{"formula": "(Sr, W) co-doped monoclinic ZrO₂ (P21/c) with 3.12% Sr and 3.12% W on the cation sites", "case": "stress-free, Zr₃₀SrWO₆₄ SQS supercell, one configuration", "xc": "LDA", "mean static permittivity (at fixed strain)": 20.2, "lowest principal static permittivity (at fixed strain)": 16.4, "middle principal static permittivity (at fixed strain)": 21.2, "highest principal static permittivity (at fixed strain)": 23.1}
{"formula": "the reaction Al(EtCp)Cl* → Al(EtCp)* + Cl* on Al/Ni-terminated NiAl(110)", "xc": "rev-vdW-DF2", "Al-Cl distance in the transition state (breaking bond) [Å]": 2.95, "magnitude of the transition state's imaginary frequency (rigid slab) [cm-1]": 36, "net Bader charge on the adsorbate in the transition state [e]": 0.04, "zero-point correction to the forward barrier [eV]": 0.01}
{"formula": "low-density amorphous structure of InGaZnO₄ at 5.53 grams per cubic centimetre", "case": "O atom (neighbours Zn at 2.01 Å (which has 4 O), Zn at 2.10 Å (4 O), In at 2.13 Å (4 O), In at 2.28 Å (6 O); 2.85 Å from the defect) at an O vacancy (charge 0; the missing O was bonded to 1 In, 1 Ga and 2 Zn; nearest metals Ga at 1.6 Å, Zn at 1.8 Å, In at 2.2 Å, Zn at 2.6 Å and Ga at 3.5 Å)", "xc": "HSE06 on r2SCAN geometries", "remark": "such values missed their lab check; a learned potential made the glass", "quadrupole coupling C_Q of ¹⁷O [MHz]": 2.40, "field-gradient asymmetry η": 0.50}
{"formula": "gas-phase dissociative electron attachment e⁻ + c-C5F8 → C5F7⁻ (SMILES F[C]1C(F)=C(F)C(F)(F)C1(F)F) + F", "case": "parent molecule: octafluorocyclopentene", "xc": "B2GP-PLYP-D3(BJ)//ωB97X-D3(BJ)", "remark": "not checked against measurements", "thermochemical threshold energy at 0 K [eV]": 2.12}
{"formula": "Ir(111), with a quarter layer of O in fcc hollows (2×2)", "case": "C atom (bonded to 3 H and Si; one of 3 alike) of intact adsorbed SiMe3Cl, coverage 0.98 per nm²", "xc": "r2SCAN ΔSCF on r2SCAN+rVV10 geometries", "remark": "not checked against measurements; at best metastable, as a reacted form is lower", "initial-state part of the C 1s shift (relative to C bonded to 3 H and Si in gaseous SiMe3Cl, after adding the adsorbate-free surface's work function) [eV]": 1.11}
{"formula": "interstitial O₂ in amorphous InGaZnO_x (In:Ga:Zn = 2:1:2)", "case": "at a site beside a void where it rests at charge 0 as a triplet O2 molecule, with O bonded to Zn at 2.35 Å, and O bonded to In at 2.56 Å", "xc": "HISS", "remark": "a learned potential made the glass; not checked against measurements, and a related check on crystals missed; one site in one model", "transition level below conduction band (0/-2) [eV]": 0.90, "transition level below conduction band (0/-1) [eV]": 0.97, "transition level below conduction band (-1/-2) [eV]": 0.82}
{"formula": "SiH₃CH₃ on Si-terminated tetragonal MoSi₂(112)", "xc": "RPBE//rev-vdW-DF2", "remark": "the same calculation in rev-vdW-DF2 missed its lab check", "adsorption energy (negative if bound) [eV]": 0.14, "formation energy (against CH4(g), SiH4(g) and H2(g)) [eV]": 0.46}
{"formula": "CHC adsorbed on Si/Ti-terminated Ti₅Si₃(0001)", "case": "lateral cell area: 1.44 nm²", "xc": "RPBE//rev-vdW-DF2", "remark": "not checked against measurements; its magnetic state may differ from rev-vdW-DF2's; the program warned about an electronic state", "mean formation energy per adsorbate (0.7 per nm², against CH4(g) and H2(g)) [eV]": 1.69, "mean formation energy per adsorbate (2.8 per nm², against CH4(g) and H2(g)) [eV]": 2.26, "mean formation energy per adsorbate (3.5 per nm², against CH4(g) and H2(g)) [eV]": 2.59, "mean formation energy per adsorbate (5.6 per nm², against CH4(g) and H2(g)) [eV]": 3.17, "mean formation energy per adsorbate (6.9 per nm², against CH4(g) and H2(g)) [eV]": 3.52}
{"formula": "gaseous SbF3", "case": "name: antimony trifluoride", "xc": "ωB97M-V//ωB97X-D3(BJ)", "F 2p share of the orbital emptied by vertical ionization [%]": 46, "Sb 5s share of the orbital emptied by vertical ionization [%]": 32, "Sb 5p share of the orbital emptied by vertical ionization [%]": 20, "root-mean-square radius of the orbital emptied by vertical ionization [Å]": 1.7}
{"formula": "Al(CH₃)₂Cl surface species on an Al₃Ti(110) slab with aluminum termination", "xc": "detailed balance with unit sticking on rev-vdW-DF2", "remark": "this method missed its lab check on binding energies; an adsorbate has partly split; some starts fell apart, so it may be short-lived", "log10 of the desorption rate constant in s⁻¹ (200 °C)": 6.6, "log10 of the desorption rate constant in s⁻¹ (300 °C)": 8.4, "log10 of the desorption rate constant in s⁻¹ (400 °C)": 9.6}
{"formula": "non-crystalline In-Ga oxide of metal composition In:Ga = 1:2", "case": "Ga atom (bonded to 5 O at 1.89 to 2.06 Å), defect-free, melt-quenched sample 1", "xc": "LAK on r2SCAN geometries", "remark": "such values missed their lab check; a learned potential made the glass", "quadrupole coupling C_Q of ⁷¹Ga [MHz]": -20.8}
{"formula": "interstitial fluorine in an m-HfO₂(001) stack contacted on both sides by Ti₃AlC(001) electrodes", "case": "within the electrode, d = 4.1 Å from interface 1, 7.5×10¹³ cm^-2", "xc": "PBEsol", "remark": "one site in one model", "Bader charge of the F atom [e]": -1.00}
{"formula": "crystalline SiO₂ in the α-cristobalite form, (101) face, with 4.9 F atoms/nm²", "case": "ligand transfer F* + BCl3 → Cl* + BFCl2, which hands Cl to a top Si atom (originally bonded to 3 O and 1 F), A = 1.63 nm² per surface cell", "xc": "transition-state theory on rev-vdW-DF2//r2SCAN+rVV10", "remark": "r2SCAN+rVV10 missed its lab check on barriers", "log10 of the rate of crossing the barrier in s⁻¹ (from the gas at 1 Torr, per free site, 150 °C)": -13.1, "log10 of the rate of crossing the barrier in s⁻¹ (from the gas at 1 Torr, per free site, 250 °C)": -10.4, "log10 of the rate of crossing the barrier in s⁻¹ (from the gas at 1 Torr, per free site, 350 °C)": -8.5, "log10 of the rate constant of crossing the barrier in s⁻¹ (from the adsorbed state, 150 °C)": -5.0, "log10 of the rate constant of crossing the barrier in s⁻¹ (from the adsorbed state, 250 °C)": -1.9, "log10 of the rate constant of crossing the barrier in s⁻¹ (from the adsorbed state, 350 °C)": 0.2}
{"formula": "C", "sg": "Fd3̄m", "case": "[210] tensile deformation with full transverse and shear relaxation", "xc": "r2SCAN", "remark": "past the first instability in r2SCAN", "distance between the C-C neighbours that the load stretches most (at 20% tensile strain) [Å]": 1.752, "distance between the C-C neighbours that the load stretches most (at 22.5% tensile strain) [Å]": 1.784, "distance between the C-C neighbours that the load stretches most (at 25% tensile strain) [Å]": 1.818, "distance between the C-C neighbours that the load stretches most (at 27.5% tensile strain) [Å]": 1.853, "distance between the C-C neighbours that the load stretches most (at 30% tensile strain) [Å]": 1.889}
{"formula": "Cl₂ bound to hydroxylated α-Al₂O₃(0001), areal density of bridging OH 15.3/nm²", "case": "non-dissociative adsorption, θ = 0.73 nm⁻²", "xc": "rev-vdW-DF2//r2SCAN+rVV10", "remark": "not checked against measurements", "adsorption energy (negative if bound) [eV]": -0.63}
{"formula": "Nd in place of Al at the 180° domain wall on (11-20) in wurtzite AlN", "case": "the armchair inversion boundary, charge 0, one defect per 107 Å² of wall", "xc": "LDA on r2SCAN+rVV10 geometries", "remark": "not checked against measurements", "binding energy to the wall (positive if they attract) [eV]": 0.037, "size of its energy difference between the two domains [eV]": 0.000}
{"formula": "Si substituting for Ti at the asymmetric 82° grain boundary (-1 3 -2)/(-1 0 1) in C54 TiSi2", "case": "lowest arrangement found, 2.48 antisite atoms per nm², with a the shortest axis and c the longest", "xc": "r2SCAN + Landauer transport", "remark": "this method missed its lab check on pure metals' clean boundaries; includes any change in the boundary's own structure", "specific resistance added to the clean boundary's [fΩ m²]": 0.22}
{"formula": "AlN in the NaCl (B1) structure containing 4.17% ytterbium on the metal sites", "case": "stress-free, Al₄₆Yb₂N₄₈ SQS supercell, one configuration", "xc": "r2SCAN+rVV10", "remark": "the same calculation in HSE06 missed its lab check; 4f levels left out", "computed band gap (counting any defect levels) [eV]": 4.67}
{"formula": "diamond cubic Si", "sg": "Fd3̄m", "case": "substitutional Pd, spin-polarized, total moment 1 μB at charge state +1 and 0 μB at charge state 0", "xc": "HSE06", "remark": "the spin is unsure; such values missed their lab check", "emission width at 0 K (hole capture at charge 0) [eV]": 0.11}
{"formula": "gaseous Co(OAc)2", "xc": "r2SCAN-D4//PBE0-D3(BJ)", "energy of the doublet relative to the quartet [kJ/mol]": 19.3}
{"formula": "first intermediate in the aqueous cleavage of the Al-O bond of [Al(OH)3-OSi(OH)3]⁻ (a cluster model of a silicate of Al) by H3PO4", "case": "3 further explicit waters, etchant at 1 mol/L, a path on which the metal first binds the new group; at this point: with the bond whole and a new group other than water on the metal", "xc": "B3LYP-D4/C-PCM", "Al-O distance (bond to the leaving group) [Å]": 1.749}
{"formula": "reaction 2 Al(CH3)3(g) + 5 MoO2Br2(g) → Mo(s) + 4 MoOBr2(g) + 2 AlBr(g) + 6 CO(g) + 9 H2(g)", "xc": "r2SCAN+rVV10//rev-vdW-DF2", "remark": "this method missed its lab check, putting depositions too far uphill", "electronic reaction energy [eV]": 21.04, "reaction free energy with each gas at 1 bar (200 °C) [eV]": 10.15, "reaction free energy with each gas at 1 bar (300 °C) [eV]": 8.27, "reaction free energy with each gas at 1 bar (400 °C) [eV]": 6.38}
{"formula": "reactant complex of the gas-phase reaction Ru(cymene) + Si(OH)(NH2)3 → RuH(OSi(NH2)3)(cymene)", "case": "triplet; second reactant: a molecular model of a silanol on nitride; surface modeled: silicon nitride; cymene: p-cymene", "xc": "PBE0-D3(BJ)//ωB97X-D3(BJ) (ωB97X-V for some structures)", "remark": "not checked against measurements", "enthalpy at 298 K relative to the separated reactants [kJ/mol]": -119.0}
{"formula": "wurtzite-type ZnO with magnesium substituted on 16.7% of the cation sites", "case": "(0001) film, biaxial strain ε = +3%, one quasi-random cation arrangement in a Zn₄₀Mg₈O₄₈ cell", "xc": "r2SCAN+rVV10", "mean Bader charge of Zn [e]": 1.28, "mean Bader charge of Mg [e]": 1.74, "mean Bader charge of O [e]": -1.36}